Crystal  Space group  System  Functional  T_N from exchange constants fitted to spin-configuration energies [K]  experimental value
KFeO2  #122  -  r²SCAN+U fit to orders, Monte Carlo  770  KFeO2 (Pbca): Néel temperature 983 K
RbVF3  #194  transition: Néel  r²SCAN+U fit to orders, Monte Carlo  102  RbVF3 (cubic perovskite, Pm-3m): Néel temperature 130 K
CoF3  #15  transition: Néel  r²SCAN+U fit to orders, Monte Carlo  371  CoF3 (perovskite): Néel temperature 460 K
MnSe2O5  #15  -  r²SCAN+U fit to orders, Monte Carlo  7  -
Sr2Fe2O5  #123  transition: Néel  r²SCAN+U fit to orders, Monte Carlo  648  Sr2Fe2O5 (Ima2): Néel temperature 700 K
FeSbO4  #109  transition: Néel  r²SCAN+U fit to orders, Monte Carlo  180  -